DFT results

When a Pt substitutional on C in 4H-silicon carbide (space group P6$_{3}$mc) (Wyckoff 2a site, 4-fold coordinated by Si, mean neighbour distance 1.89 Å) is calculated with r²SCAN with HSE06 band edges (remark: such peaks were too low in GaN), the emission peak energy for radiative hole capture in charge state +1 is 1.54 eV.
When the aqueous cleavage of the Si-H bond of SiH-H on an edge of a ten-atom cage cut from silicon and capped with H, as on a (100) face (a cluster model of silicon) by HF (explicit solvation by 3 further H2O, 1 mol dm⁻³ etchant, by an associative mechanism) is calculated with LC-ωPBE-D3(BJ)/SMD//B3LYP-D4 (remark: this method missed its lab check; the change with temperature is unreliable), the per-bond log10 TST rate (rate in s⁻¹) for 1 M etchant at T = 80 °C is -1.3.
When the etch step (*Ge)(*Si)SiF2 + HF(g) → (*Si)SiF3 + *GeH (HF breaking the Si-Ge back bond; once the site has reacted with 1 HF) on H-terminated Si$_{0.5}$Ge$_{0.5}$(100)-(2×1) surface with one H per dimer atom (Si site with initial bonds d(Si–F) = 1.60 and 1.60 Å, d(Si–Si) = 2.35 Å, d(Si–Ge) = 2.38 Å, A$_{cell}$ = 1.22 nm²) is calculated with HSE06-D3(BJ)//r²SCAN+rVV10 (remark: r2SCAN+rVV10 missed its lab check on barriers; one random arrangement of the alloy), the E$_{a}$ from the adsorbed state is 1.52 eV, the apparent activation barrier relative to the separated reactants is 1.38 eV, the energy barrier for the back reaction is 2.27 eV and the overall activation energy, taken as the largest climb from any state to a later one is 1.52 eV.
We ran r2SCAN meta-GGA on off-center N on Si's site in MoSi2 (space group I4/mmm) (remark: not checked against measurements) and found that its E$_{f}$ − E$_{f}$,min for N sites, Mo-rich limit bounded by zero native defect formation energy is 0.00 eV, its E$_{f}$ − E$_{f}$,min for N sites, Si-rich limit bounded by zero native defect formation energy is 4.10 eV and its formation energy above that of the most favorable N site, for chemical potentials at the middle of their allowed range is 0.00 eV.
When Pd$_{3}$In (space group Pm$\bar{3}$m) is calculated with r²SCAN with spin–orbit coupling (remark: not checked against measurements), the square of the Drude plasma energy, (ħω_p)² is 27.2 eV².
When gaseous W(vinyl)Cl5 (name: pentachloro(vinyl)tungsten) is calculated with ωB97X-D3(BJ), the centre-to-ligand W–C distance is 2.094 Å, the min. W-Cl distance (centre to ligand) is 2.265 Å, the maximum centre-to-ligand W–Cl distance is 2.324 Å, the minimum bond angle θ(C–W–Cl) is 80 deg, the max. bond angle C-W-Cl is 161 deg and the smallest angle subtended at tungsten by two bonded chlorine atoms is 81 deg.
We ran r²SCAN+rVV10//rev-vdW-DF2 on CH$_{3}$N(CH$_{3}$)CHCHN(CH$_{3}$)CH$_{3}$* → CH$_{3}$N(CH$_{3}$)CHCN(CH$_{3}$)CH$_{3}$* + H* on Co(0001) (remark: not checked against measurements) and found that its reaction energy with each species adsorbed separately is -0.33 eV.
We ran a collision-limit estimate on r²SCAN-D4//PBE0-D3(BJ) on the gas-phase reaction NbMeF4 → NbF4 + Me (remark: not checked against measurements) and found that its upper-limit estimate of log10(k$_{∞}$ / s⁻¹) at T = 200 °C is -7.3, its upper-limit estimate of log10(k$_{∞}$ / s⁻¹) at T = 300 °C is -2.9 and its upper-limit estimate of log10(k$_{∞}$ / s⁻¹) at T = 400 °C is 0.3.
When the reaction BN* → B* + N* on Si-terminated TaSi2(10-12) is calculated with rev-vdW-DF2 (remark: not checked against measurements; the surface itself rearranges), the reaction energy with each species adsorbed separately is -0.15 eV.
We ran r2SCAN meta-GGA on a Zn atom (bonded to 4 O and 1 H; to 4 O without the defect; 2.00 Å from the defect) at an O vacancy holding two H (charge 0; as two H on metals; the missing O was bonded to 3 In and 1 Zn; nearest metals In at 2.1 Å, Zn at 2.3 Å, In at 2.5 Å, In at 2.6 Å and Zn at 3.4 Å) in amorphous indium gallium zinc oxide with an atomic ratio of In:Ga:Zn = 1:1:2 (remark: not checked against measurements; a learned potential made the glass; includes a lasting rearrangement of the glass; with the core hole its sign may differ) and found that its initial-state Zn 1s core-level binding energy shift relative to the Zn average in the defect-free film is 0.06 eV and its change in the atom's initial-state Zn 1s binding energy on introducing the defect is 0.01 eV.
When ZnO in the wurtzite structure ((0001) film, biaxial strain ε = +2%, lowest-lying unconstrained +P to −P path found, 48 f.u.) is calculated with r2SCAN meta-GGA (remark: not checked against measurements), the ferroelectric switching barrier is 53.9 meV per formula unit.
We ran PBEsol on r²SCAN+rVV10 geometries on rutile TiO$_{2}$ with 1 Gd_Ti and 1 H_i per 8-f.u. cell (lowest-energy arrangement identified, zero stress, space group P1, ideal rutile cell setting with a ≤ b) (remark: this method missed its lab check) and found that its ε$_{∞}$ along a is 6.18, its high-frequency dielectric constant along b is 6.18 and its c-axis electronic dielectric constant is 6.99.
When a Ti substitutional on Hf in HZO (space group Pc) (polar orthorhombic phase, Hf and Zr in alternate (001) planes, charge +1, spin 1/2, about C1 symmetry, nucleus: Hf with 7 O at 2.02 to 2.52 Å, 4.66 Å from the atom with the most spin) is calculated with HSE06 hybrid DFT (remark: hardly checked against measurements for such a metal; a lower, rearranged state exists; the isotropic part lacks core polarization), the ¹⁷⁷Hf Fermi contact hyperfine interaction is -2.53 MHz and the ¹⁷⁷Hf anisotropic hyperfine parameter b (A∥ = a + 2b) is 1.04 MHz.
When the reaction C3H9Si* + H2O → C3H10OSi + H* at a full inhibitor layer of (dimethylamino)trimethylsilane (bound by SiMe3(NMe2) + H* → SiC3H9* + C2H7N; 0.7 per nm²) on methylated amorphous SiO2 (a model of SiOCH), with 2.8 Si-CH3 and 1.4 OH per nm² (1.45 nm² cell, gas at 10 Pa) is calculated with transition-state theory on ωB97M-V//r²SCAN+rVV10 (remark: r2SCAN+rVV10 missed its lab check on layers' densities and losses; one patch of a glass that a learned potential made; the slab may have a lower form), the log10 of the net rate per site in s⁻¹ at 150 °C, ignoring competing reactions is -14.4, the log10 of the net rate per site in s⁻¹ at 250 °C, ignoring competing reactions is -11.7, the log10 of the net rate per site in s⁻¹ at 350 °C, ignoring competing reactions is -9.9 and the log10 of the net rate per site in s⁻¹ at 450 °C, ignoring competing reactions is -8.5.
We ran r²SCAN-D4//ωB97X-D3(BJ) on the gas-phase addition Mo((CH3)3CN)2(N(CH3)2)2 + H2 → MoH((CH3)3CNH)((CH3)3CN)(N(CH3)2)2 (remark: not checked against measurements) and found that its enthalpy barrier at 298 K with respect to the free reactants on the singlet potential energy surface is 146.8 kJ/mol.
We ran r2SCAN meta-GGA on Na interstitial in a-Ta$_{3}$N$_{5}$ (total cell charge +1, mean over cells of the lowest-energy site) (remark: this method missed its lab check; a learned potential made the glass) and found that its nearest-neighbor distance of Na is 2.37 Å.
We ran r2SCAN meta-GGA on an isolated [100] wire in vacuum, 1.2 nm in diameter, of cobalt disilicide (space group Fm$\bar{3}$m) (48-atom Co$_{16}$Si$_{32}$ repeat unit, axial transport at 300 K) (remark: not checked against measurements; magnetic here, unlike the bulk, perhaps spuriously; functionals differ widely on its moments; its moments gain little, and may vanish with more k-points) and found that its ballistic Landauer conductance at μ − E$_{F}$ = -0.2 eV is 4.43 G₀, its ballistic Landauer conductance at μ − E$_{F}$ = -0.1 eV is 4.26 G₀, its ballistic Landauer conductance at μ − E$_{F}$ = +0.1 eV is 3.92 G₀ and its ballistic Landauer conductance at μ − E$_{F}$ = +0.2 eV is 4.12 G₀.
When Mg migration by the vacancy mechanism in θ-Al2O3 (space group C2/m) (path: the lowest for long-range travel along one line, on Al's site, paired with a vacancy of Al, charge -4) is calculated with r2SCAN meta-GGA (remark: a rival form or path lies close; the pair may not be bound; not checked against measurements), the lowest principal value of the migration dipole tensor, P$_{saddle}$ − ⟨P$_{ground}$⟩ with the ground state averaged over its orientations (positive when it dilates the lattice) is 1.4 eV, the middle eigenvalue of ΔP = P$_{saddle}$ − ⟨P$_{ground}$ state⟩, with ⟨ ⟩ the average over orientations (positive for lattice expansion) is 7.7 eV and the max. principal value of the migration dipole tensor, transition state minus orientational average of the ground state (> 0 for expansion) is 25.2 eV.
When the gas-phase reaction GeEt4 + NH3 → GeEt3(NH2) + C2H6 is calculated with PBE0-D3(BJ), the absolute wavenumber of the transition state's imaginary normal mode is 567 cm⁻¹, the d(N-H) of the breaking bond in the transition state is 1.096 Å, the d(Ge-C) of the breaking bond in the transition state is 2.602 Å, the forming C-H bond length in the transition state is 1.705 Å and the forming Ge-N bond length in the transition state is 2.052 Å.
We ran r2SCAN meta-GGA on polar orthorhombic (Pca21) ZrO2 with Ge on 6.25% of the cation sites (clamped to the polar phase's (001) plane at -1% biaxial strain, in its own lowest orientation, one quasi-random Zr30Ge2O64 cell) (remark: not checked against measurements) and found that its film energy relative to the polar orthorhombic phase (Pca2_1) film is 0.0 meV per formula unit.
We ran PBEsol on HSE06 geometries on a Cu substitutional on Ti in rutile titanium dioxide (charge -2, spin 1/2, about C2h symmetry, nucleus: Ti with 6 O at 1.85 to 2.12 Å, 3.44 Å from the atom with the most spin, mean of 2 alike) (remark: not checked against measurements) and found that its C$_{Q}$(⁴⁷Ti) is -10.9 MHz.
When the reaction NH2NH* → NHNH* + H* on N-terminated ε-TaN(10-11) is calculated with rev-vdW-DF2 (remark: not checked against measurements), the reaction energy with each species adsorbed separately is -1.62 eV.
When Os_Pt at the (111) intrinsic stacking fault in platinum (space group Fm$\bar{3}$m) is calculated with r2SCAN meta-GGA, the net atomic charge of Os from Bader analysis, site nearest the fault plane is 0.51 e, the distance between osmium and its closest atom, for Os on the site nearest the fault plane is 2.754 Å, the Bader charge of Os far from the fault is 0.53 e, the Os nearest-neighbour distance far from the fault plane is 2.743 Å and the V$_{rel}$ (far from the fault) is -1.5 Å^3.
When the HF-induced splitting of the Si–N bond in a water-solvated silicon nitride cluster (Si(NHSiH$_{3}$)$_{2}$(NH$_{2}$)-NH$_{2}$) (explicit solvation by 3 further H2O, 1 mol dm⁻³ etchant, by an associative mechanism) is calculated with DLPNO-CCSD(T)/CBS//B3LYP-D4 plus ωB97M-V/SMD solvation (remark: this method missed its lab check), the relative Gibbs energy of the pre-reactive complex (25 °C, separated reactants as zero) is 6.2 kJ/mol, the relative Gibbs energy of TS1 (Si-F formation, 25 °C, separated reactants taken as zero) is 19.5 kJ/mol, the free-energy difference at 25 °C (first intermediate, an adduct, minus separated reactants) is -44.3 kJ/mol, the Gibbs energy ΔG of the 2nd intermediate (addition complex) relative to the infinitely separated reactants at 25 °C is -44.1 kJ/mol, the ΔG‡(TS2) with respect to the separated reactants for Si–N bond scission at 25 °C is -23.4 kJ/mol and the G$_{rel}$ of the product complex (25 °C, reference: infinitely separated reactants) is -89.2 kJ/mol.
We ran ωB97M-V//ωB97X-D3(BJ) on the gas-phase dissociative ionization e⁻ + W(CO)4(PH3) → W(CO)3(PH3)⁺ + CO + 2 e⁻ (remark: not checked against measurements; far from the other functionals) and found that its thermodynamic threshold (T = 0 K) is 9.08 eV.
We ran transition-state theory on r²SCAN+rVV10 on tetrakis(dimethylamido)hafnium adsorbed on a full inhibitor layer of trichloro(propyl)silane (bound by Si(nPr)Cl3 → SiC3H7* + 3 Cl*; 1.3 per nm²) on bare W(110) (1.48 nm² cell) (remark: not checked against measurements; the inhibitors move aside, over an unknown barrier; with estimated vibrations) and found that its Arrhenius activation energy E$_{a}$,des for desorption of the intact molecule, T = 250 °C is 1.64 eV, its log10(ν$_{des}$ / s⁻¹) for desorption of the intact molecule at 250 °C is 23.7, its common logarithm of k$_{des}$ in s⁻¹ for the molecularly adsorbed species leaving intact at 150 °C is 4.1, its common logarithm of k$_{des}$ in s⁻¹ for the molecularly adsorbed species leaving intact at 250 °C is 7.9 and its common logarithm of k$_{des}$ in s⁻¹ for the molecularly adsorbed species leaving intact at 350 °C is 10.4.
We ran HSE06 + a hydrogenic model with r²SCAN's band mass on Zn in an interstitial position in wurtzite indium nitride (space group P6$_{3}$mc) (remark: an unsure finite-size correction; a lower state may be missing; this method missed its lab check) and found that its (2+/+) CTL above the VBM is 0.66 eV, its (2+/+) CTL below the CBM is 0.02 eV, its (+/0) CTL above the VBM is 0.68 eV and its (+/0) CTL below the CBM is 0.00 eV.
When the loss of one H atom from adsorbed Si$_{2}$H$_{6}$ to the Ir(111) surface, leaving SiH$_{3}$SiH$_{2}$* and H*, at a fluorine precoverage of 13.6 atoms per nm² (A = 1.03 nm²) is calculated with optB88-vdW//rev-vdW-DF2 (remark: not checked against measurements; an adsorbed state may be short-lived; it may split as it lands), the reaction energy with each species adsorbed separately is -0.02 eV.
We ran r²SCAN+rVV10 on the reaction AsH3(g) → AsH2* + H* (dissociative adsorption) at the two atoms of one dimer (bare Si and bare Si) on clean Si(001)-2×1 with a single P atom at the nearest non-bonded equivalent surface site (surface supercell of 2.36 nm²) and found that its ZPE correction to the apparent activation barrier, measured from the separated reactants is -0.01 eV and its zero-point energy correction to the reaction energy from the separated reactants to the product is 0.07 eV.
When the gas-phase reaction between MoOF$_{4}$ and BCl$_{3}$ yielding the addition product Mo(BCl$_{2}$O)ClF$_{4}$ is calculated with ωB97X-D3(BJ), the Hirshfeld charge q_Mo in reactant 1 is 1.13 e, the second reactant's reacting B–Cl bond length is 1.74 Å, the Mayer bond order of the reacting B-Cl bond in the second reactant is 1.33 and the Hirshfeld atomic charge q(B) in the second reactant is 0.16 e.
When an O atom (bonded to 2 Ga and 1 Zn at 1.84 to 1.97 Å) in InGaZnO$_{4}$ quenched into the amorphous state at 3 K ps⁻¹ (pristine, quenched model 4) is calculated with r2SCAN meta-GGA (remark: such values missed their lab check; a learned potential made the glass), the ¹⁷O QCC (C_Q) is 5.47 MHz and the EFG asymmetry parameter η is 0.35.
When an In atom (neighbours O at 2.05, 2.13, 2.22 and 2.30 Å; H at 1.89 Å; nearest metal Ga at 2.95 Å; 1.89 Å from the defect) at an O vacancy holding one H (charge +1; as H on metal; the missing O was bonded to 2 In and 1 Zn; nearest metals In at 2.1 Å, In at 2.1 Å, Zn at 2.2 Å, In at 3.2 Å and Zn at 3.2 Å) in amorphous In-Ga-Zn oxide (In:Ga:Zn = 5:1:3) is calculated with LAK on r²SCAN geometries (remark: such values missed their lab check, which had only other elements; a learned potential made the glass; the sign means little, as η is near 1), the QCC C_Q for In-115 is 232 MHz and the EFG asymmetry parameter η is 0.95.